First-principles data

Formula; Functional; Result
In for Si in the film (site 1, with 3 Ti and 3 Si as neighbours) at a contact of amorphous Ti0.50Si0.50 on Si, sample 15; a tunnelling model on r2SCAN (VASP, relaxed, spin orbit: False); log10(contact resistivity in ohm-cm²) -8.95
(11-23) grain boundary in Ru with S for its roomy atom and its tight atom taken out; PET-MAD (a learned potential); "segregation energy normalised per defect -1.24 eV; grain boundary energy 1.49 J m-2; excess volume 0.885 Å"
Si₀.₅Ge₀.₅/amorphous Ti₀.₅₀(Si,Ge)0.50 interface (sample 14) with Ga in place of Si at site 1 of layer 4 (neighboring atoms: 2 Ge and 2 Si); HSE06 + SOC; "segregation energy ΔE_seg vs. bulk -0.427 eV; change in electron barrier height (ΔΦ_B,n) 0.740 eV"
Se-for-Si substitution in layer 1 of a-Ti₀.₅₀Si₀.₅₀/Si interface sample 14 (site 3, NN: 4 Ti + 2 Si); a tunnelling model on HSE06 (our DFT code, unrelaxed); log10(contact resistivity in ohm-cm²) -9.24
a Σ11(113) grain boundary in Ir with B for its tight atom; PET-MAD (a learned potential); "segregation energy normalised per defect -0.866 eV; excess volume 0.648 Å"
single N atom moving along the O–Si⁴⁺–O linkage around site 21 (θ(Si–O–Si) = 150°, 141°) at the model B Si(001)–SiO₂ interface; PET-MAD (a learned potential); "reaction energy of the hop 0.745 eV; migration barrier height ΔE_m 2.04 eV"
Si jump along the Si(IV)–O–Si(IV) linkage in +8.0%-strained amorphous SiO₂ (model B, crossing no. 48, Si–O–Si angle of 164°); PET-MAD (a learned potential); "reaction energy of the hop 0.011 eV; migration barrier height ΔE_m 0.269 eV"
O₂ on Au(111) with 1/4 ML O*; PET-MAD (a learned potential); "ΔE‡(O₂ dissociation) 0.90 eV; adsorption energy of dissociatively adsorbed O₂ -0.251 eV"